DFT results

Nb4N5 (#87) / r2SCAN meta-GGA / density 7.24 g/cm³ / formation energy ΔE_cp relative to the most competing phases 26 meV/atom / cohesive energy per atom 6.75 eV per atom / density of states at the Fermi level 0.20 per eV per atom
Tl5Fe8Te10 (#87) / r2SCAN meta-GGA / density 7.12 g/cm³ / formation energy ΔE_cp relative to the most competing phases 7 meV/atom / cohesive energy per atom 3.26 eV per atom / density of states at the Fermi level 0.30 per eV per atom
ordered Hf0.5Zr0.5O (#150) / r2SCAN meta-GGA / density 9.90 g/cm³ / formation energy ΔE_cp relative to the most competing phases 42 meV/atom / cohesive energy per atom 7.28 eV per atom / density of states at the Fermi level 0.02 per eV per atom
PbHfGeO5 (P-1) / r2SCAN meta-GGA / density 7.97 g/cm³ / formation energy ΔE_cp relative to the most competing phases 10 meV/atom / cohesive energy per atom 5.85 eV per atom
Bi2Nb10O7 (I4/mmm) / r2SCAN meta-GGA / density 8.60 g/cm³ / formation energy ΔE_cp relative to the most competing phases 102 meV/atom / cohesive energy per atom 6.22 eV per atom / density of states at the Fermi level 0.35 per eV per atom
ZnAlP2N5 (#8) / r2SCAN meta-GGA / density 3.87 g/cm³ / formation energy ΔE_cp relative to the most competing phases 139 meV/atom / cohesive energy per atom 4.64 eV per atom
MoBO4 (#141) / r2SCAN+U / density 5.33 g/cm³ / formation energy ΔE_cp relative to the most competing phases 40 meV/atom
Th2ScH6 (#71) / r2SCAN meta-GGA / density 7.78 g/cm³ / formation energy ΔE_cp relative to the most competing phases 28 meV/atom / cohesive energy per atom 3.91 eV per atom / density of states at the Fermi level 0.18 per eV per atom
wurtzite zinc sulfide / r2SCAN+rVV10 / density 4.18 g/cm³ / formation energy ΔE_cp relative to the most competing phases -568 meV/atom / cohesive energy per atom 3.35 eV per atom [experiment: density 4.089 g/cm³ (wurtzite 2H, X-ray density); ZnS (phase not stated): cohesive energy 3.18 eV per atom (printed per chemical bond, four bonds per atom pair)]
Ir2Te5 (#2) / r2SCAN+rVV10 / density 9.97 g/cm³ / formation energy ΔE_cp relative to the most competing phases 27 meV/atom / cohesive energy per atom 4.24 eV per atom / density of states at the Fermi level 0.43 per eV per atom
BaSr2Hf6N9 (#194) / r2SCAN meta-GGA / density 10.29 g/cm³ / formation energy ΔE_cp relative to the most competing phases 18 meV/atom / cohesive energy per atom 6.56 eV per atom / density of states at the Fermi level 0.21 per eV per atom
Zn3InAlO6 (#160) / r2SCAN meta-GGA / density 5.73 g/cm³ / formation energy ΔE_cp relative to the most competing phases 33 meV/atom / cohesive energy per atom 4.55 eV per atom